DFT results

Ta₃W₂ in I4/mmm, neutral Va_Ta center (8-fold site), 25-atom simulation cell | DFT-PBEsol | electronic DOS in a window of about ±0.4 eV centered on the Fermi energy 0.959 states/eV per atom
CaGa₂Ni (110) in Cmcm, film 3.7 angstroms in thickness | DFT-r2SCAN | WF 3.31 eV